Simulation summary

| Compound | Space group | Functional | Result | experiment |
|---|---|---|---|---|
| CuPt3BS5 | #17 | HSE06 | calculated E_g^dir 1.63 eV | - |
| LiFe2Rh2IrO8 | #96 | r2SCAN+U | calculated E_g^dir 0.93 eV; calculated band gap in the presence of spin-orbit coupling 0.84 eV | - |
| copper antimony ditelluride | #160 | r²SCAN | calculated E_g^dir 0.35 eV | - |
| ordered GaGeSe0.5S0.5 | #160 | HSE06 | calculated E_g^dir 0.94 eV; calculated band gap in the presence of spin-orbit coupling 0.83 eV | - |
| PbBi2Se4 | #166 | HSE06+D3 | calculated E_g^dir 0.70 eV; theoretical density 8.12 g cm⁻³; energy relative to competing phases 1 meV atom⁻¹ | band gap 0.32 eV |
| BaSnV2O7 | #7 | HSE06 | calculated E_g^dir 3.33 eV | - |
| cubic trizirconium tetranitride | - | r²SCAN | calculated E_g^dir 1.01 eV | band gap 1.6 eV (cubic (c-Zr3N4)) |
| Lu2Sc2Te3Se2S2 | #2 | r2SCANh | calculated E_g^dir 1.32 eV; theoretical density 5.88 g cm⁻³; energy relative to competing phases 78 meV atom⁻¹ | - |
| ordered SbTe0.5S2.5 | #63 | HSE06+D3 | calculated E_g^dir 0.74 eV; theoretical density 3.88 g cm⁻³; energy relative to competing phases 161 meV atom⁻¹ | - |
| MgCdZn2Si3As6S | #1 | r2SCANh | calculated E_g^dir 2.35 eV; theoretical density 4.42 g cm⁻³ | - |
| BaW6O12 | #148 | HSE06 | calculated E_g^dir 3.05 eV; calculated band gap in the presence of spin-orbit coupling 2.82 eV | - |
| Tl2HgSnTe4 | I-42m | HSE06 | calculated E_g^dir 0.81 eV; calculated band gap in the presence of spin-orbit coupling 0.38 eV | - |